{"compound": "Sn2Pb2SeTe3", "space_group": "R3m", "method": "HSE06 hybrid DFT", "remark": "doubtful: it includes the strain energy of another functional's geometry", "E_form [eV atom⁻¹]": -0.4}
{"compound": "Sn2Li2NaCsS4", "space_group": "Cm", "method": "DFT-LDA", "remark": "doubtful: it includes the strain energy of another functional's geometry", "E_form [eV atom⁻¹]": -1.0}
{"compound": "ZrAg2K2S4", "space_group": "C222", "method": "SCAN+rVV10", "E_form [eV atom⁻¹]": -1.2}
{"compound": "Al8Pt3Pd", "space_group": "Pm-3m", "method": "PET-OMAD-S (machine-learned potential)", "E_form [eV atom⁻¹]": -0.8}
{"compound": "MgRh2Ca2", "space_group": "Immm", "method": "optB88-vdW", "remark": "doubtful: it includes the strain energy of another functional's geometry", "E_form [eV atom⁻¹]": -0.5}
{"compound": "TaYN2", "space_group": "R-3m", "method": "HSE06 hybrid DFT", "E_form [eV atom⁻¹]": -1.4}
{"compound": "PdRhTi4", "space_group": "P4/mmm", "method": "DFT-LDA", "remark": "doubtful: it includes the strain energy of another functional's geometry", "E_form [eV atom⁻¹]": -0.5}
{"compound": "CdBaOSe", "space_group": "P63mc", "method": "DFT-LDA", "E_form [eV atom⁻¹]": -1.8}
{"compound": "TiAg2Cs2Se4", "space_group": "C222", "method": "r2SCAN meta-GGA", "E_form [eV atom⁻¹]": -1.1}
{"compound": "ordered Al0.8Ga0.2N", "space_group": "Immm", "method": "PET-MAD-S 1.6 (machine-learned potential)", "E_form [eV atom⁻¹]": -1.2}
{"compound": "SnCu2Sb", "space_group": "R-3m", "method": "HSE06 hybrid DFT", "E_form [eV atom⁻¹]": 0.2}
{"compound": "BeZn5Se6", "space_group": "P3m1", "method": "PET-MAD-S 1.6 (machine-learned potential)", "E_form [eV atom⁻¹]": -0.9}